Simulation summary

crystal  system  functional  remark  result
M-phase (P21/c) ZrO2 (-111) film with 2 layers of metal ions and vacuum on both sides  H2O uptake: 4 per 44 Å² per face  HSE06 on r²SCAN+rVV10 geometries  not checked against measurements; some molecules are loosely bound and turn easily; sensitive to the arrangement of H  absolute difference in E_vac between the top and bottom surfaces 0.00 eV; ionisation energy change ΔIE from the bare film (bulk band-edge reference, two-face average) -1.44 eV
freestanding HfO2 membrane with (010) faces and 6 cation layers, derived from the polar oIII polymorph (Pca2_1)  P ∥ c, 2 NH3(ads) per face, 26 Å² cell  PBEsol on r²SCAN+rVV10 geometries  not checked against measurements; sensitive to the arrangement of H  absolute difference in E_vac between the top and bottom surfaces 0.01 eV